DFT results

Crystal; System; Theory; Remark; Result
free-standing Hf0.5Zr0.5O2 slab (parent phase: non-polar orthorhombic Pbcn, orientation: (101), cation layers: 8); indices in the a, b, c = 4.9, 5.7, 5.2 Å setting, Hf/Zr alternating plane by plane, adsorbate-free; HSE06 on r²SCAN+rVV10 geometries; "this method missed its lab check; it may have no barrier to the lower form; only metastable; the k-mesh can miss a band edge"; ionization energy from the bulk VBM at the surface with the lower vacuum level 7.95 eV
free-standing (201) slab of antipolar orthorhombic (Pbca) HfO2 with 8 cation layers; indexing cell 10.0 Å × 5.2 Å × 5.0 Å, H2O uptake of 3 per 74 Å² per side; one-shot HSE06 on r²SCAN+rVV10 orbitals and geometries; "not checked against measurements; sensitive to the arrangement of H; the k-mesh can miss a band edge"; "ionisation potential referenced to the higher of the two faces' vacuum levels 7.93 eV; ionization energy (IE) on the side with the lower vacuum energy 7.56 eV; electron affinity (E_vac − EC), higher-E_vac face 1.91 eV; EA (lower-vacuum-level face) 1.54 eV; calculated bandgap energy (counting any surface states) 6.02 eV"